According to RPBE, PdNiSi2 (Pmn21) (remark: doubtful: it includes the strain energy of another functional's geometry) has an enthalpy of formation of -0.41 eV per atom.

At the PBE level, a neutral Sr vacancy defect (Vac_Sr) (12-fold site) in Ba3 Bi1 Ga1 O2 Sr3 (P4̄m2) (30-atom cell) shows an average outward displacement of the defect's nearest neighbors of 0.276 angstrom and a largest displacement of a host atom of 0.526 angstrom.

According to PBE, β-CuCl(112̄0) surface (5.7 Å film) has a mean nearest-neighbour distance of 2.241 angstrom, a vertical distance between the film's topmost and bottommost nuclei of 4.382 angstrom and a shortest interatomic distance d_min of 2.224 angstrom.

At the HSE06@PBE level, β-PtI₂(010) surface (12.8 Å film) shows an ionisation energy of 6.05 eV.